First-principles data

* Sr2RuRhO6 [R-3], Na atom occupying a Sr lattice site (Na_Sr), 1 out of 6: r2SCAN meta-GGA density of states N(E) averaged over approximately E_F ± 0.4 eV 0.392 states/eV per atom, spin polarisation near the Fermi level -5.99 %, total spin moment m_s of the cell 9.762 Bohr magnetons, max. atomic spin moment m_s 1.814 Bohr magnetons
* Na6CdGe2 [C2/m], neutral Cd vacancy, 36-atom cell: MS-B86bl density of states N(E) averaged over approximately E_F ± 0.4 eV 0.337 states/eV per atom
* Sc2AlN3 [P21/m]: r²SCAN+D3(BJ) (remark: doubtful) m_e* 0.33 m₀
* CaIn2TiO6 [R3], neutral native Ca interstitial (Ca_i), vs. pure elements, 40 atoms/cell: r²SCAN+D3(BJ) ΔE_f 0.73 eV
* HfPt2Pb [P4/mmm]: BEEF-vdW (remark: doubtful: the cell and its end members may not have kept one structure) energy of mixing ΔE_mix (reference states: Hf3Pb and Pt3Pb, both in space group Pm-3m) -333.3 meV/atom
* CdZn3Se2Te2 [Cm], (010) surface, film thickness 8.4 Å: HSE06 hybrid DFT ionization potential 6.10 eV
* InGaSeTe [P63mc], Cd atom occupying an In lattice site (Cd_In), 1 out of 8: DD-PBE0 (remark: doubtful) total spin moment m_s of the cell 0.500 Bohr magnetons, max. atomic spin moment m_s 0.058 Bohr magnetons
* barium azide (BaN6) [P21/m], (010) surface, film thickness 6.5 Å: DFT-LDA (remark: doubtful: it includes the strain energy of another functional's geometry) E_surf 0.41 J m-2